DFT results

Compound	Symmetry	System	Method	Remark	Result	experiment
WRu3CoSi5	P4mm	(110) surface, 4.1 Å film	DFT-HSE06	doubtful: it includes the strain energy of another functional's geometry	surface energy 1.6 J/m2	-
Ga4Al2P3Sb3	Cm	-	DFT-r2SCAN	-	lattice constant a 13.55 Å; lattice constant b 4.101 Å; lattice constant c 11.63 Å; β of the conventional cell 115.0 °	-
PbSnTe2	Pmma	neutral antisite Pb on the Te sublattice (PbTe) (next to 4 Pb and 2 Sn), 32-atom cell, from the pure elements	DFT-PBEsol	-	formation energy 1.5 eV	-
Hg6SSe5	C2	Sb on the Se site (SbSe) (site 2 of 3), 1 in 15	HSE06+D3(BJ)	doubtful: a hybrid seldom loses a moment, so this one has probably kept a false state from its start	computed widest gap near the Fermi level 0.826 eV; computed gap between filled and empty levels 0.000 eV; net spin moment of the cell 0.000 μB; largest spin moment on one atom 0.000 μB	-
alpha-PbO2	Pbcn	-	DFT (LDA)	doubtful: it includes the strain energy of another functional's geometry	formation energy -1.2 eV/atom	formation enthalpy = -265.8 kJ/mol (α, 298 K)
InAl3N2As2	P3m1	(11-20) surface, 9.1 Å film	vdW-DF3-opt2	-	ionization energy 5.0 eV	-
Ca2MnI6	R-3	-	DFT (LDA)	-	net magnetic moment 0.6 μB/atom	-
Ca6Zn5Sn	Immm	-	DFT (LDA)	-	formation energy -0.3 eV/atom	-